First-principles data

crystal	case	theory	remark	result
pristine (100) surface of TiN	reaction MoO2Cl2 → MoO2Cl2* (between the inhibitors) at a full inhibitor layer of 2,2,6,6-tetramethyl-3,5-heptanedione (enol) (bound by Hthd → C11H19O2* + ½ H2; 1.7 per nm²), 1.78 nm² cell	rev-vdW-DF2//r²SCAN+rVV10	not checked against measurements; its electronic state is in doubt; the top may be a constrained point on the way into the layer	transition-state energy relative to the separated reactants -0.79 eV
clean W(110)	reaction Mo(NMe2)4 → C8H23MoN4* + H* (by C-H scission; Mo(NMe2)4 = tetrakis(dimethylamido)molybdenum) at a full inhibitor layer of butanethiol (bound by BuSH → C4H9S* + ½ H2; 6.1 per nm²), 1.48 nm² cell	optB88-vdW//r²SCAN+rVV10	not checked against measurements; from a constrained structure, not a true saddle	transition-state energy relative to the separated reactants 6.98 eV; surface reaction barrier starting from the adsorbed state 7.60 eV; ETS(inhibited) − ETS(uninhibited), each at its best site 10.62 eV
a-HfO2 with an OH site density of 6.7 sites/nm²	reaction Hf(NMe2)4 → HfC8H24N4(H)* (in which the surface's O-H bond parts, with what it took from the surface in brackets; Hf(NMe2)4 = tetrakis(dimethylamido)hafnium) at a full inhibitor layer of benzotriazole (bound by benzotriazole + OH* → C6H4N3* + H2O; 4.2 per nm²), 1.19 nm² cell	r²SCAN+rVV10	not checked against measurements; one patch of a glass that a learned potential made; the inhibitors move aside, over an unknown barrier	transition-state energy relative to the separated reactants 1.38 eV; surface reaction barrier starting from the adsorbed state 2.24 eV
bare Ru(0001)	reaction Ta(NMe2)5 → Ta(NMe2)4* + NMe2* (Ta(NMe2)5 = pentakis(dimethylamido)tantalum) at a full inhibitor layer of bis(dimethylamino)dimethylsilane (bound by SiMe2(NMe2)2 → SiC6H17N2* + ½ H2; 1.9 per nm²), less one molecule per cell,, 1.57 nm² cell	optB88-vdW//r²SCAN+rVV10	not checked against measurements; the inhibitors move aside, over an unknown barrier; the top may be a constrained point on the way into the layer	transition-state energy relative to the separated reactants 0.43 eV; ETS(inhibited) − ETS(uninhibited), each at its best site 1.97 eV
bare Cu(111)	reaction HfCp2Me2 → HfC11H13* + CH3* (HfCp2Me2 = bis(cyclopentadienyl)dimethylhafnium) at a full inhibitor layer of pyridine (bound by pyridine → C5H4N* + ½ H2; 4.7 per nm²), less one molecule per cell,, 1.48 nm² cell	r²SCAN+rVV10	not checked against measurements; a surface atom is drawn up, over an unknown barrier; from a constrained structure, not a true saddle	transition-state energy relative to the separated reactants 3.08 eV; surface reaction barrier starting from the adsorbed state 3.80 eV; ETS(inhibited) − ETS(uninhibited), each at its best site 3.41 eV
a-SiO2 with an OH site density of 4.1 sites/nm²	reaction [C6H5O]* + Ru(EtCp)2 → EtCp* + [C6H5O]Ru(EtCp) (Ru(EtCp)2 = bis(ethylcyclopentadienyl)ruthenium) at a full inhibitor layer of phenol (bound by phenol + OH* → C6H5O* + H2O; 4.1 per nm²), less one molecule per cell,, 1.45 nm² cell	r²SCAN+rVV10	not checked against measurements; from a constrained structure, not a true saddle; one patch of a glass that a learned potential made; the slab has a lower form	transition-state energy relative to the separated reactants 3.69 eV; surface reaction barrier starting from the adsorbed state 4.60 eV